{"formula": "LiYPtSn", "sg": "F-43m", "xc": "hybrid DFT (HSE06)", "calculated band-gap energy [eV]": 0.96}
{"formula": "Tl₂H₂Te", "sg": "#166", "xc": "r²SCAN+rVV10", "energy above the ground-state hull [meV per atom]": 50, "cohesive energy per atom [eV per atom]": 2.53, "mass per unit volume [g/cm3]": 7.43, "SOC-corrected formation energy [eV per atom]": -0.117}
{"formula": "LaPdCd₂", "sg": "#63", "xc": "DFT (r2SCAN)", "G-modulus [GPa]": 27.9, "elastic modulus [GPa]": 74.5, "Poisson's ratio σ": 0.34, "mass per unit volume [g/cm3]": 8.40, "inverse volume compressibility [GPa]": 75.1, "A_U": 1.9}
{"formula": "Pt₂GeBi₃", "sg": "#6", "xc": "r²SCAN+rVV10", "remark": "metallic, and in good metals electrons carry most of the heat", "bulk/shear modulus ratio": 2.88, "longitudinal wave velocity [km/s]": 3.43, "v_t [km/s]": 1.67, "Debye-averaged speed of sound [km/s]": 1.87, "Debye temperature [K]": 193, "κ_ph,min [W/mK]": 0.45}
{"formula": "LaBi₂", "sg": "#63", "xc": "r²SCAN+rVV10", "nearest-neighbour spacing d(Bi–Bi) [angstrom]": 3.28, "d_NN(La–Bi) [angstrom]": 3.34}
{"formula": "LiFeV(PO₄)₂F₂", "sg": "#1", "xc": "r²SCAN+U", "avg. Bader vol. (Li) [Å3]": 3.1, "avg. Bader vol. (Fe) [Å3]": 7.4, "avg. Bader vol. (V) [Å3]": 6.7, "avg. Bader vol. (P) [Å3]": 2.8, "avg. Bader vol. (O) [Å3]": 15.2, "avg. Bader vol. (F) [Å3]": 13.2}
{"formula": "MgHfCoNi", "sg": "#216", "xc": "DFT (r2SCAN)", "volume [Å3/atom]": 14.7}
{"formula": "VRh₂Cu", "sg": "#225", "xc": "DFT (r2SCAN)", "free-carrier plasma frequency [eV]": 2.71, "rms Fermi velocity ⟨v_F²⟩^(1/2) [×10⁵ m/s]": 3.89, "ρ_0λ product [×10⁻¹⁶ Ω m²]": 29.6}
{"formula": "Ni₁₂ZnIn₃", "sg": "#123", "xc": "DFT (r2SCAN)", "DOS(E_F) [per eV per atom]": 0.63}
{"formula": "LaFe₆Ga₆", "sg": "#71", "xc": "DFT (r2SCAN)", "avg. Bader vol. (La) [Å3]": 19.6, "avg. Bader vol. (Fe) [Å3]": 13.1, "avg. Bader vol. (Ga) [Å3]": 15.8}
{"formula": "Cr₃Rh₂Ir₃", "sg": "#71", "xc": "DFT (r2SCAN)", "ε′(633 nm)": -3.5, "imaginary part of the dielectric constant at a wavelength of 633 nm": 37}
{"formula": "MgNiAl₃", "sg": "#62", "xc": "DFT (r2SCAN)", "Ni 3d orbital occupancy per atom": 9.0, "occupied Ni 3d band center relative to the Fermi level [eV]": -2.57, "Al 3p orbital occupancy per atom": 2.5, "occupied Al 3p band center relative to the Fermi level [eV]": -3.71}
{"formula": "Mo₂FePt", "sg": "#123", "xc": "DFT (r2SCAN)", "Mo 4d orbital occupancy per atom": 5.3, "occupied Mo 4d band center relative to the Fermi level [eV]": -2.68, "Fe 3d orbital occupancy per atom": 6.7, "occupied Fe 3d band center relative to the Fermi level [eV]": -2.33, "Pt 5d orbital occupancy per atom": 8.8, "occupied Pt 5d band center relative to the Fermi level [eV]": -4.12}
{"formula": "Ti₄FeIr", "sg": "#123", "xc": "DFT (r2SCAN)", "magnetic moment at the Fe site [μB]": 0.81}
{"formula": "P₂N₆H₁₀S", "sg": "#14", "xc": "r²SCAN+rVV10", "effective hole mass parallel to b [mₑ]": 2.9, "hole effective mass along c [mₑ]": 4.6}
{"formula": "AgCuS₂", "sg": "#47", "xc": "DFT (r2SCAN)", "V_zz(Ag) [×10²¹ V/m²]": 15.1, "EFG asymmetry (Ag)": 0.10, "V_zz(Cu) [×10²¹ V/m²]": 1.65, "EFG asymmetry (Cu)": 0.69, "absolute value of the nuclear quadrupole coupling constant of copper [MHz]": 8.80, "max. NQR freq. (Cu) [MHz]": 4.74}